Computed values

Within HSE06, K2Pd(OH)6 in R-3 is found to have a computed band gap E_g of 3.79 eV. Within HSE06, AlBiSr2Te5 in Cmc21, No. 36 is found to have a computed band gap E_g of 1.76 eV. Within r2SCAN+rVV10, Br2CsHgI in P21/m, No. 11 is found to have a computed band gap E_g of 2.49 eV. calcium-ferrite-type CaGa2O4 in Pnma was studied in HSE06, where its computed band gap E_g equals 5.08 eV. Li3La2PaSe6 in C2/m was studied in r2SCAN+rVV10, where its computed band gap E_g equals 0.00 eV. Within r2SCAN, LiNbO24P6Ti3 in R3, No. 146 is found to have a computed band gap E_g of 3.27 eV. Within HSE06, O13P4Pb3 in P-1, No. 2 is found to have a computed band gap E_g of 5.46 eV. Within HSE06, Mn2(CO3)3 in P1 is found to have a computed band gap E_g of 2.34 eV. Within r2SCAN, NPtSr4 in C2/c, No. 15 is found to have a computed band gap E_g of 0.00 eV. S4ThTl4 in C2/m, No. 12 was studied in HSE06, where its computed band gap E_g equals 2.07 eV. Within HSE06, Fe2I8Rb3 in P1, No. 1 is found to have a computed band gap E_g of 1.39 eV. Co2Fe3Pt4 in C2/m, No. 12 was studied in HSE06, where its computed band gap E_g equals 0.00 eV. Within HSE06, MgTe5Y4 in I4/m, No. 87 is found to have a computed band gap E_g of 0.00 eV. Within HSE06, BaCa2F7 in C2/m is found to have a computed band gap E_g of 1.38 eV. CuS2O6F2 in P-1 was studied in HSE06, where its computed band gap E_g equals 4.16 eV. AgAuMnZn in F-43m, No. 216 was studied in r2SCAN, where its computed band gap E_g equals 0.00 eV. C10H12Cu2N10O2 in P21/c was studied in HSE06, where its computed band gap E_g equals 4.00 eV. Ge2S4Si in P21/c, No. 14 was studied in HSE06, where its computed band gap E_g equals 3.04 eV. Within HSE06, Rb2S6Sc2Sn in C2/m, No. 12 is found to have a computed band gap E_g of 2.20 eV. CrF6TlZn in P312, No. 149 was studied in HSE06, where its computed band gap E_g equals 5.12 eV. Within r2SCAN, Cu3Ta4 in P6/mmm, No. 191 is found to have a computed band gap E_g of 0.00 eV. Within r2SCAN+rVV10, BCa2N in C2/m, No. 12 is found to have a computed band gap E_g of 0.00 eV. O5S2Y2Zr2 in I4/mmm, No. 139 was studied in r2SCAN, where its computed band gap E_g equals 2.70 eV. Within HSE06, Cl4CsHTl2 in Fmm2, No. 42 is found to have a computed band gap E_g of 2.80 eV. Within r2SCAN, Co3Pd5 in P4/mmm, No. 123 is found to have a computed band gap E_g of 0.00 eV. Within HSE06, Bi2O6SnZn in P21/c, No. 14 is found to have a computed band gap E_g of 4.03 eV. NaO8P2Sb in C2/m, No. 12 was studied in r2SCAN, where its computed band gap E_g equals 3.42 eV. BGaNi2O5 ludwigite was studied in HSE06, where its computed band gap E_g equals 4.69 eV. Within HSE06, Cr3Mn3O16Ti2 in P1, No. 1 is found to have a computed band gap E_g of 2.17 eV. Au3C3Ta2V4 in C2/c, No. 15 was studied in r2SCAN, where its computed band gap E_g equals 0.00 eV. Within r2SCAN, Sc2RhSi2 in P4/mbm is found to have a computed band gap E_g of 0.00 eV. alpha-B3O6Tb was studied in HSE06 (remark: 4f levels left out), where its computed band gap E_g equals 7.55 eV.